First-principles data

According to LAK, Td-NbIrTe4 (r2SCAN structure, axes a < b < c) (remark: without dispersion, so weakly bound layers or chains may lie too far apart; its Fermi surface is small, so slight doping could change this greatly) has an average carrier speed at the Fermi level of 2.26 ×10⁵ m/s.

At the r2SCAN level, the palladium bismuth sulfide Pd3Bi2S2 (C2/m) (r2SCAN structure, axes c < b < a) shows an average carrier speed at the Fermi level of 6.45 ×10⁵ m/s.

At the HSE06 level, the bismuth copper sulfide Bi5Cu4S10 (C2/m) (r2SCAN structure, axes b < c < a) shows an average carrier speed at the Fermi level of 3.22 ×10⁵ m/s.

According to HSE06, MgOs3B4 (Cmcm) (r2SCAN structure, axes a < c < b) has an average carrier speed at the Fermi level of 5.35 ×10⁵ m/s.